With r2SCAN+rVV10, we obtain for Im-3m W(110) on I-42d CuAlTe2(001), fit 2 (remark: this method failed a lab check: work of separation) an interfacial work of separation of 2.47 J m-2.

With r2SCAN+rVV10, we obtain for rock-salt MgO(100) covered by rutile RuO2(110) (remark: this method failed a lab check: work of separation) an interfacial work of separation of 0.747 J m-2.

With r2SCAN, we obtain for a-SiO2 with an Al3Ba metal gate (remark: a learned potential made the glass) an effective workfunction Φ_eff of 2.96 eV, a Φm,vac (separated metal slab) of 2.19 eV and an unrelaxed W_sep of 1.30 J m-2.

Calculations on tetragonal ScVO4(100) covered by zircon-type ZrSiO4(100) with r2SCAN+rVV10 yield an interfacial work of separation of 2.12 J m-2, a minimum atom–atom distance between film and substrate of 2.08 Å and an interface dipole of -0.101 eV.

With r2SCAN+rVV10, we obtain for β-In2S3(001) covered by cubic MgS(100) an interfacial work of separation of 1.00 J m-2, a minimum atom–atom distance between film and substrate of 2.55 Å and an interface dipole of -0.588 eV.

Calculations on the trigonal MgBr2(0001)/monoclinic MnPS3(001) interface with r2SCAN+rVV10 with HSE06 band edges yield a VBM of MgBr2 relative to MnPS3 of -1.26 eV and a CBM of MgBr2 relative to MnPS3 of 1.21 eV.

With r2SCAN+rVV10 with HSE06 band edges, we obtain for hexagonal Cr2AlC(0001) on a cubic Xe(111) substrate (remark: this method failed a lab check: a barrier's change between two metals on one substrate) a φBn of 3.25 eV and a φBp of 3.72 eV.

Calculations on Fm-3m LiI(110) on F-43m InAs(110), fit 2 with r2SCAN+rVV10 yield an interfacial work of separation of 0.587 J m-2, a minimum atom–atom distance between film and substrate of 2.69 Å and an interface dipole of -0.365 eV.

With r2SCAN+rVV10, we obtain for cubic BaSnO3(100) covered by 4H-CdBr2(0001) [4H polytype] an interfacial work of separation of 0.292 J m-2, a minimum atom–atom distance between film and substrate of 3.13 Å and an interface dipole of -0.392 eV.

Calculations on the cubic CuI(110)/tetragonal AlInAs2(100) [zincblende (110)] interface with r2SCAN+rVV10 with HSE06 band edges yield a VBM of CuI relative to AlInAs2 of -0.314 eV and a CBM of CuI relative to AlInAs2 of 0.844 eV.

With r2SCAN, we obtain for Bi13Sc26Na in I4/mmm (partner: MgO(001)) a r2SCAN-calculated adhesion work W_adh at the interface with MgO(001) of 1.69 J m-2.

Calculations on P42/mnm TaO2(100) on P63/mmc BN(0001) with r2SCAN+rVV10 (remark: this method failed a lab check: work of separation) yield an interfacial work of separation of 0.255 J m-2.